DFT results

DFT-HSE06 predicts that a C vacancy near the interface of SiO2 on 4H-SiC(11-20) (6.9 Å into the 4H-SiC from interface 1, at a site bonded to 4 Si) (remark: one site in one model; this method missed its lab check) has an E_t − E_v (+1/0), a-SiO₂ of 4.00 eV, a trap level (+1/0) below E_C of a-SiO₂ of 3.47 eV, an ε(0/-2) − E_VBM, 4H-SiC of 2.75 eV, an E_C − ε(0/-2) of 4H-SiC of 0.39 eV, an E_t − E_v (0/-2), a-SiO₂ of 5.13 eV and a trap level (0/-2) below E_C of a-SiO₂ of 2.35 eV. DFT-HSE06 gives interstitial H near the interface of orthorhombic Hf0.5Zr0.5O2(100) on amorphous SiO2 (1.8 Å into the amorphous SiO2 from interface 1, bonded to 1 O at charge +1, bonded to 1 Si at charge -1) (remark: one site in one model; a metastable level; the H stays a proton, with its electrons on the stack's own atoms; its depth differs with its charge; this method missed its lab check) an E_t − E_v (0/-1), a-SiO₂ of 3.19 eV and a trap level (0/-1) below E_C of a-SiO₂ of 4.28 eV. DFT-HSE06 predicts that V_N near the interface of SiO₂ and Si₃N₄, with SiO₂ on top (1.1 Å into the amorphous SiO2 from interface 1, at a site bonded to 3 Si) (remark: one site in one model; the defect moves or rebonds away from this site; its rebonding leaves an atom further out short of a bond; not converged with the cell's size; this method missed its lab check) has an E_t − E_v (0/-1), a-SiO₂ of 5.38 eV and a trap level (0/-1) below E_C of a-SiO₂ of 2.09 eV. DFT-HSE06 predicts that V_Ga near the interface of SiO₂ on the polar faces of GaN (3.3 Å into the GaN from interface 1, the Ga face, (0001), of GaN against SiO2, at a site bonded to 4 N) (remark: one site in one model; not converged with the cell's size; this method missed its lab check) has an E_t − E_v (-2/-3), a-SiO₂ of 3.22 eV and a trap level (-2/-3) below E_C of a-SiO₂ of 4.26 eV. DFT-HSE06 gives O interstitial defect in the vicinity of the monoclinic HfO₂(001)/a-SiO₂ interface (2.1 Å into the monoclinic HfO2 from interface 1, bonded to 1 O at charge +2, bonded to 1 Hf + 2 Si at charge -2) (remark: one site in one model; a metastable level; includes a wider rearrangement of the stack; the defect moves or rebonds away from this site; not converged with the cell's size; this method missed its lab check) an E_t − E_v (-1/-2), a-SiO₂ of 2.50 eV and a trap level (-1/-2) below E_C of a-SiO₂ of 4.97 eV.